With r2SCAN-D4//ωB97X-D3(BJ), we obtain for the reactant complex of the gas-phase reaction Si(CH3)2(N(CH3)2)2 + Si(NH2)(OSiH3)3 → Si(CH3)2(NH2)(N(CH3)2) + Si(OSiH3)3(N(CH3)2) (singlet; second reactant: a molecular model of an amino group on oxide; surface modeled: silicon oxynitride) (remark: not checked against measurements) an enthalpy relative to the separated reactants at 298 K of -30.9 kJ mol⁻¹. Calculations on the complex formed by a carbon atom occupying an oxygen lattice site and a carbon atom occupying an oxygen lattice site (C_O–C_O) in ordered Hf₀.₅Zr₀.₅O₂ (#7) (polar orthorhombic phase, Hf and Zr in alternate (001) planes, charge -1, spin 1/2, on the O site with 2 Hf and 2 Zr at a mean 2.19 Å and the O site with 2 Hf and 2 Zr at a mean 2.19 Å, about C1 symmetry, nucleus: Zr with 6 O at 2.04 to 2.76 Å and 2 C at 2.17 to 2.21 Å, 2.21 Å from the atom with the most spin) with HSE06 hybrid DFT (remark: this charge is never the stable one) yield a spin density integrated over the atom's Voronoi cell of 0.013 electrons and a N_d↑ − N_d↓ in the atom's PAW sphere of 0.007 electrons. With HSE06 hybrid DFT, we obtain for the complex formed by a substitutional gold atom and a substitutional tin atom (Au_Si–Sn_Si) in diamond cubic silicon (#227) (charge +1, spin 1, about C3v symmetry, nucleus: Au with 3 Si at 2.42 Å and 1 Sn at 2.70 Å, part of the defect and with the most spin) (remark: the ground state is unsure) a spin density integrated over the atom's Voronoi cell of 0.317 electrons, a net s-electron spin within the atom's projector augmented-wave sphere of -0.005 electrons, a spin-up minus spin-down p occupation in the atom's PAW sphere of 0.168 electrons and a N_d↑ − N_d↓ in the atom's PAW sphere of 0.046 electrons. With r2SCAN+rVV10, we obtain for monoclinic (P21/c) HfO2 with Ba on 6.25% of the cation sites and compensating vacancies on 3.12% of the O sites (clamped to the polar phase's (111) plane at 0% biaxial strain, in its own lowest orientation, one quasi-random Hf30Ba2O62 cell) (remark: the monoclinic phase is strongly distorted) an average effective coordination number of Ba of 6.6, an average length of bonds to Ba of 2.611 angstrom, an average effective coordination number of Hf of 6.1, an average length of bonds to Hf of 2.108 angstrom, an average effective coordination number of O of 3.1 and an average length of bonds to O of 2.112 angstrom. Calculations on structurally amorphous PtAl₂ (melt-quenched) with DFT (PBEsol) (remark: a learned potential made the glass) yield a density of states at the Fermi level of 0.28 states/(eV atom) and an energy above the Fm-3m crystal of 0.161 eV/atom. Calculations on the originally bare (010) face of alpha-MoO₃ after uptake of 7.0 HF molecules per square nanometer (1.29 nm² cell) with rev-vdW-DF2//r2SCAN+rVV10 (remark: a rebuilt layer, which a real surface needn't reach; the slab may be too thin) yield a ΔE_vac vs. the unmodified surface (referenced to the potential deep in the slab) of -0.48 eV. With harmonic transition-state theory on rev-vdW-DF2, we obtain for the reaction Ir(hfac)(CO)2* → Ir(CO)2* + hfac* on Ir(211) precovered with 7.7 NH per nm² (1.82 nm² cell, hfac: hexafluoroacetylacetonate) (remark: this method missed its lab check on clean surfaces' barriers; an adsorbed state may be short-lived; it may split as it lands; the barrier may be far too high, as the path may not begin at the reactant's lowest pose; DFT didn't follow the whole path; may be too fast, as any rise to the separated fragments isn't counted) a base-10 logarithm of the forward reaction rate constant in s⁻¹ at 200 °C of 6.1, a base-10 logarithm of the forward reaction rate constant in s⁻¹ at 300 °C of 7.5 and a base-10 logarithm of the forward reaction rate constant in s⁻¹ at 400 °C of 8.5. With G0W0@ωB97X-D3(BJ)//ωB97X-D3(BJ), we obtain for gaseous Hnacnac (name: N,N'-dimethyl-2,4-pentanediimine (enamine)) an ionization energy of occupied level 1, counted from the highest, degenerate levels grouped of 7.2 eV, an ionization energy of occupied level 2, counted from the highest, degenerate levels grouped of 8.9 eV, an ionization energy of occupied level 3, counted from the highest, degenerate levels grouped of 9.9 eV, an ionization energy of occupied level 4, counted from the highest, degenerate levels grouped of 11.5 eV, an ionization energy of occupied level 5, counted from the highest, degenerate levels grouped of 12.3 eV and an ionization energy of occupied level 6, counted from the highest, degenerate levels grouped of 13.0 eV. Calculations on the band of the bend of OH bonded to Si (mixed with the Si-O stretch of OH bonded to Si; 2 modes per cell) at the reacting site after the step O-H* + O-HfI3* → (O)2HfI2* + HI (earlier: HfI4 binds at O-H and loses I as HI) on amorphous SiO₂ surface carrying 4.1 × 10¹⁴ OH/cm² (1.5 nm² cell) with DFT (PBEsol) (remark: not checked against measurements; one small patch, and a learned potential made the glass; the product may have lower forms; less sure, as it couples to atoms that were held; rough, from few k-points) yield a total in-plane IR intensity per cell (both components added) of 1000 km/mol. With r2SCAN on r2SCAN+rVV10 geometries, we obtain for intact adsorbed H2O2 on β-Si₃N₄(0001) (6.0 NH₂/nm², 6.0 NH/nm²) (coverage 0.67 per nm²) an adsorbate-induced vacuum level shift relative to the adsorbate-free surface of 0.63 eV. With ωB97M-V/SMD//B3LYP-D4, we obtain for TS2 of the HF-mediated Si-Si bond cleavage in water for the silicon model cluster SiH(SiH₃)₂-SiH₃ (1 further explicit water, etchant at 1 mol/L, associative path; at this point: Si-Si breaks and H transfer) a Wiberg index of the scissile Si–Si bond to the leaving group of 0.40, an intrinsic atomic orbital partial charge on the central silicon atom of 0.59 e and a leaving Si atom charge (IAO) of -0.10 e. With HSE06 on r2SCAN+rVV10 geometries, we obtain for Y-substituted polar orthorhombic HfO₂ with Y on 6.25% of cation sites and 1.56% of the O sites vacant to compensate it (clamped to the polar phase's (111) plane at +2% biaxial strain, in its own lowest orientation, one quasi-random Hf30Y2O63 cell) (remark: not checked against measurements) a theoretical band gap (counting any defect levels) of 5.0 eV. Calculations on the aqueous cleavage of the Si-Ge bond of SiH(GeH3)(OH)-GeH3 (a cluster model of SiGe) by acid hydrolysis with H3O⁺ (3 further explicit waters, etchant at 1 mol/L, direct path with no adduct) with ωB97M-V/SMD//B3LYP-D4 (remark: this method missed its lab check; probably too high, as the hydronium must stay beside the bond; ωB97M-V's barriers for Ge and SiGe are far above those from measured etch rates) yield a gas-phase electronic energy component of the Gibbs free energy of activation at 25 °C of 257.5 kJ mol⁻¹, a continuum solvation contribution to the Gibbs energy of activation at 25 °C of -193.8 kJ mol⁻¹, a zero-point vibrational energy (ZPVE) contribution to the Gibbs energy of activation at 25 °C of 10.1 kJ mol⁻¹, a ΔH‡_thermal (25 °C, excl. ZPE) of -6.8 kJ mol⁻¹ and an entropic contribution (−TΔS‡) to the Gibbs free energy of activation at 25 °C of 66.9 kJ mol⁻¹. With BEEF-vdW on rescaled rev-vdW-DF2 geometries, we obtain for subsurface interstitial O under the Pt(111) surface (the most weakly bound atom of an adsorbed layer of 4.2 O atoms/nm² (2 per cell), with the others left on the surface, most stable site up to 2.15 Å deep) (remark: the same calculation in rev-vdW-DF2 missed its lab check on pure metals) a ΔE vs. O(ads) of 1.21 eV. With DD-r2SCAN, we obtain for the complex formed by a tin atom occupying an indium lattice site and a tungsten atom occupying an indium lattice site (Sn_In–W_In) in IGZO (#10) (with its cations ordered, on the In site with 6 O neighbours at a mean 2.19 Å and the In site with 6 O neighbours at a mean 2.19 Å, net spin 1 μB at charge +3 and 2 μB at charge +2, in a metastable form at charge +3) (remark: the pair isn't bound at some charges; from an extrapolated curve; such barriers missed their lab check, and real ones can be far lower) a classical barrier to electron trapping by the defect in charge state +3, from configuration-coordinate curves of 0.03 eV and a classical hole trapping barrier from configuration-coordinate potential energy curves, defect charge +2 before capture of 0.85 eV. Calculations on a C atom (in C6H18N3Ti; bonded to 3 H and N; C-N 1.44 Å) of the adsorbed product of the step Ti(NMe2)4 → Ti(NMe2)3* + NMe2* on clean Ta(110) surface (coverage 0.81 per nm²) with PBEsol ΔSCF on r2SCAN+rVV10 geometries (remark: its lab check passed, but had no case like this; the product may have lower forms; the hole is probably overscreened in this small cell) yield a binding energy of the C 1s photoemission line (zero at the Fermi level, calibrated using one measured line) of 285.57 eV. With r2SCAN+rVV10//rev-vdW-DF2, we obtain for H elimination from adsorbed SiHCl₃ to adsorbed SiCl₃ on Si-terminated IrSi(011) (lattice axes b < a < c) carrying 5.1 F/nm² (1.57 nm² cell) (remark: the same calculation in rev-vdW-DF2 missed its lab check on clean surfaces' barriers) an intrinsic activation energy of the surface step, from the adsorbed reactant of 0.35 eV and a coverage-induced shift of the transition-state energy from its clean-surface value, both relative to the gas phase of 0.29 eV. With optB88-vdW on rev-vdW-DF2 geometries, we obtain for an ordered monolayer of the amine C10H6F17N (R-NH2 → RNH2*, R = 1H,1H,2H,2H-perfluorodecyl) on bare rutile TiO₂(110) (remark: not checked against measurements; sensitive to the slab's thickness; a small difference, which magnifies errors) a ΔE per added molecule (2.09 → 2.61 molecules/nm², ΔE < 0 favorable) of -2.8 eV and a ΔE per added molecule (2.61 → 3.49 molecules/nm², ΔE < 0 favorable) of -1.7 eV. With r2SCAN meta-GGA, we obtain for (100) cleavage through a layer of substitutional Al on Ti sites in titanium nitride (#225) (2.79 Al per nm² or 1 per 4 primitive cells of the plane, neutral cell, cut between atomic planes 2.12 Å apart, with Ti and N outermost on both sides) (remark: not checked against measurements) a change in the work of rigid separation from the pure host value, per aluminum atom of -0.04 eV, an ideal cleavage strength (rigid separation) of 32.0 GPa and a peak traction change Δσ_max/σ_max,0 relative to the pure crystal of -0.3 %. With rev-vdW-DF2, we obtain for MoCl5 adsorbed on bare Al(111) (coverage 0.91 per nm², intact) (remark: the same calculation in r2SCAN+rVV10 missed its lab check) an E_ads (negative for stable adsorption) of -3.41 eV. Calculations on the dissociation of adsorbed AlH(CH₃)₂ into adsorbed Al(CH₃)₂ and H on the Ru-covered, Al-terminated RuAl(100) surface (22.3 Ru nm⁻²) (1.07 nm² cell) with harmonic transition-state theory on rev-vdW-DF2 (remark: this method missed its lab check on clean surfaces' barriers; a bond is so stretched that an adsorbate may be little more than its pieces; the program warned about an electronic state; an adsorbed state may be short-lived; it may split as it lands; the layer has a lower arrangement that the search missed; the layer is metastable) yield a base-10 logarithm of the forward reaction rate constant in s⁻¹ at 200 °C of 13.0, a base-10 logarithm of the forward reaction rate constant in s⁻¹ at 300 °C of 13.1 and a base-10 logarithm of the forward reaction rate constant in s⁻¹ at 400 °C of 13.1. Calculations on Tc on Zr's site in monoclinic ZrO2 (P21/c) (charge +1, spin 1, about C1 symmetry, nucleus: O with 1 Tc at 2.09 Å and 3 Zr at 2.19 to 2.34 Å, 2.09 Å from the atom with the most spin) with DD-PBE0 on HSE06 geometries yield a ¹⁷O A_iso of -2.32 MHz, an anisotropic ¹⁷O hyperfine coupling constant b (A∥ = a + 2b) of 3.23 MHz, a ¹⁷O quadrupole coupling constant of -3.83 MHz and a spin density integrated over the atom's Voronoi cell of 0.052 electrons. With optB86b-vdW on r2SCAN geometries, we obtain for a cadmium atom occupying a molybdenum lattice site (Cd_Mo) in molybdenum mononitride (#62) (rich limits set by the pure elements or spontaneous vacancies, ignoring other compounds) (remark: not checked against measurements; the perfect host can distort, which makes this less sure) a dissolution energy of Cd from bulk Cd (Mo-rich) of 3.33 eV and a dissolution energy of Cd from bulk Cd (N-rich) of 2.26 eV. Calculations on a recoiling O atom in HfO2 (monoclinic baddeleyite structure, axes a < b < c, β = 99°, bonded to 3 Hf, 192-atom cell at 0 K, kicked along [-0.48 0.21 1], 46° from pointing at a bonded neighbour, on a line that passes 1.1 Å from the O atom 2.5 Å ahead, one trajectory after a recoil of 88.7 eV) with PBEsol on r2SCAN geometries (remark: not checked against measurements) yield an E_stored (relaxed defect configuration) of 4.85 eV. With harmonic transition-state theory on RPBE//rev-vdW-DF2, we obtain for the reaction Ru(dmbd)(CO)3* → Ru(dmbd)(CO)2* + CO* on Ru(0001) precovered with 3.8 CO per nm² (1.59 nm² cell, dmbd: 2,3-dimethylbutadiene) (remark: a ligand is bound by another atom than usual; an adsorbed state may be short-lived; may be too fast, as any rise to the separated fragments isn't counted) a base-10 logarithm of the forward reaction rate constant in s⁻¹ at 200 °C of 13.0, a base-10 logarithm of the forward reaction rate constant in s⁻¹ at 300 °C of 13.1 and a base-10 logarithm of the forward reaction rate constant in s⁻¹ at 400 °C of 13.1. With r2SCAN meta-GGA, we obtain for Y-substituted polar orthorhombic Hf₀.₅Zr₀.₅O₂ with Y on 12.5% of cation sites and 3.12% of the O sites vacant to compensate it (clamped to the polar phase's (001) plane at +2% biaxial strain, in its own lowest orientation, one quasi-random Hf14Zr14Y4O62 cell) (remark: not checked against measurements) a short lattice constant of the pseudocubic cell of 5.037 angstrom, a b_pc (a_pc ≤ b_pc ≤ c_pc) of 5.192 angstrom and a longest cell edge in the pseudocubic setting of 5.378 angstrom. With HSE06-D3(BJ)//r2SCAN+rVV10, we obtain for the etch step (*Ge)2(*GeH)Ge• + CH3F(g) → (*Ge)2(*GeH)GeF + CH3(g) (the dangling bond taking F from CH3F) on (2×1) Ge(100) with one hydrogen atom chemisorbed on each atom of the surface dimers (1.28 nm² cell) (remark: not checked against measurements) a pre-reaction adsorption energy (negative = favorable) of -0.21 eV, a reaction energy ΔE_r (free reactants → free products) of 0.13 eV, a final-state energy relative to the separated reactants (products still adsorbed) of -0.07 eV and an energy required to desorb the volatile reaction product of 0.20 eV. With HSE06 on r2SCAN geometries, we obtain for an O atom (bonded to 2 In and 1 Zn; 2.84 Å from the defect) at interstitial H (charge -1; as a hydroxyl; nearest metals Zn at 2.5 Å, Ga at 2.7 Å, In at 2.7 Å, Zn at 2.7 Å and In at 2.9 Å) in amorphous In-Ga-Zn-O (In:Ga:Zn = 3:1:1) (remark: such values missed their lab check; a learned potential made the glass; it may ionize in a larger cell; metals trap two of the electrons, and in HSE06 such forms are almost never as stable as charge +1) a NQCC C_Q for ¹⁷O of 4.74 MHz. With HSE06 hybrid DFT, we obtain for a palladium interstitial defect (Pdᵢ) in zincblende gallium antimonide (#216) (with the pure elements as reservoirs) (remark: an unsure finite-size correction; a lower state may be missing; a hybrid suits this metal reservoir poorly; not checked against measurements) a defect formation energy at mid-gap of 0.23 eV, a ground-state defect charge for E_F − E_V = E_g/2 of 0.00 e and a formation energy (charge 0, Fermi level at VBM) of 0.23 eV. Calculations on an O atom (bonded to 3 In and 1 Zn; 2.97 Å from the defect) at an O vacancy (charge 0; the missing O was bonded to 2 In and 2 Zn; nearest metals Zn at 1.5 Å, In at 1.9 Å, In at 2.0 Å, Zn at 2.9 Å and Zn at 3.5 Å) in amorphous In-Ga-Zn-O (In:Ga:Zn = 5:1:3) with r2SCAN meta-GGA (remark: not checked against measurements; a learned potential made the glass; the structure isn't a minimum in HSE06; with the core hole its sign may differ) yield an initial-state O 1s core-level shift (CLS) from the mean O binding energy in the defect-free film of 0.12 eV and an initial-state O 1s core-level binding energy shift relative to the same atom in the defect-free structure of -0.02 eV. With B3LYP-D4/C-PCM, we obtain for the first transition state in the aqueous oxidation of the Si-H bond of SiH2(CH3)-H (a cluster model of hydrogen-rich SiC or SiCO) by peracetic acid (3 further explicit waters, etchant at 1 mol/L, multistep oxidation; at this point: Si-O forms) an internuclear distance of the scissile Si–H bond to the leaving group of 1.486 angstrom, a modulus of the imaginary frequency ω_i of 84 cm^-1, a r(Si–O, forming) of 2.455 angstrom and a ∠(incoming group···central atom–leaving group) of 71 °. Calculations on the bound O–vacancy pair, with the vacancy on the Ta site, in tantalum disilicide (#180) (O next to 3 Si) with r2SCAN+rVV10 on rescaled r2SCAN geometries (remark: not checked against measurements) yield an interstitial O–vacancy binding energy without zero-point correction (positive = attractive) of 1.80 eV and an energy released when the vacancy captures an interstitial O atom (positive if exothermic, with r²SCAN zero-point correction) of 1.81 eV.